Calculated properties

| Compound | Case | Theory | Remark | E_seg relative to a substitutional site in bulk Rh (negative if bound) [eV] |
|---|---|---|---|---|
| Mo-doped Σ3 (111)[1-10] symmetric tilt grain boundary of fcc Rh | Rh substitutional site, 2.2 Å off the boundary plane, 1 solute/0.75 nm² | DFT-r2SCAN | this method missed its lab check | -0.06 |